First-principles data

Co_2/m-WO<sub>3</sub>(001) (clean surface) (minimum-energy configuration found, non-reacted with the surface) was studied in r2SCAN+rVV10 (remark: this method missed its lab check; an atom lies within the surface; the reference is hcp Co, though this method puts fcc lower), where its energy per atom above the bulk-metal reference equals 1.14 eV.